Computed values

## diamond cubic Si in Fd-3m, cubic, C_i–O_i center, charge +1, Cs symmetry, local vibrational mode: the highest of 4
HSE06 at r2SCAN's lattice results
vibrational wavenumber in the harmonic approximation using a cell with 64 sites and a single k point: 1073 cm^-1

## amorphous SiO2 with 4.1 OH per nm², band of the bend of OH bonded to Si (mixed with the Si-O stretch of OH bonded to Si; the 3rd highest in wavenumber of 4 such; 2 modes per cell), 1.5 nm² cell
r2SCAN+rVV10 results
remark: such values missed their lab check in r2SCAN+rVV10; one small patch, and a learned potential made the glass
intensity-weighted ⟨ν̃_harm⟩: 991 cm^-1

## Ge(110) surface with all other sites capped by H, band of the wag of SiH2 bonded to C and Ge (mixed with the rock of CH3 bonded to Si; Si-C stretch of CH3 bonded to Si; one mode per cell) at the reacting site after the step SiH3CH3(g) → SiH2CH3* + H* (at two bonded surface atoms (bare Ge and bare Ge)), computational cell 1.4 nm² in area
DFT-PBEsol results
remark: the product may have lower forms
harmonic frequency ω: 634 cm^-1

## HfSiO4 in I41/amd, Si on Hf's site next to interstitial H, charge +1, C1 symmetry, local vibrational mode: the 3rd highest of 3, a bend or wag of H across its bond to O, in a phonon gap
PBEsol at r2SCAN's lattice results
remark: its lab check passed, but had no case like this
harmonic frequency ω: 797 cm^-1

## hydroxylated α-Al2O3(0001), with 15.3 bridging OH per nm², band of the O-H stretch of OH bonded to two Al (the lower in wavenumber of 2 such; 2 modes per cell) at the reacting site before the step O-H* + HfCl4 → O-HfCl3* + HCl, 1.4 nm² cell
rev-vdW-DF2 results
remark: such values missed their lab check in r2SCAN+rVV10
intensity-weighted ⟨ν̃_harm⟩: 3672 cm^-1

## gaseous Co(OH)⁺, quartet, cation of: hydroxocobalt
ωB97X-D3(BJ) results
mode 1 harmonic frequency (3 modes sorted low to high): 645 cm^-1
mode 2 harmonic frequency (3 modes sorted low to high): 785 cm^-1
mode 3 harmonic frequency (3 modes sorted low to high): 3816 cm^-1

## β-Si3N4, O_i–O_i center, charge 0, C1 symmetry, local vibrational mode: the 2nd highest of 2 found about its light atoms, in a phonon gap
PBEsol at r2SCAN's lattice results
remark: its lab check passed, but had no case like this; further local modes may be missing; may lie within the host's longitudinal optical band
harmonic frequency ω: 771 cm^-1

## hydroxylated (-111) surface of monoclinic HfO2 with 2.3 terminal OH/nm² and 2.3 bridging OH/nm², band of the bend of OH bonded to two Hf (the higher in wavenumber of 2 such; one mode per cell) at the reacting site after the step O-H* + SiMe3Cl → O-SiMe3* + HCl, computational cell 1.3 nm² in area
r2SCAN+rVV10 results
remark: such values missed their lab check in r2SCAN+rVV10; the product may have lower forms
harmonic frequency ω: 984 cm^-1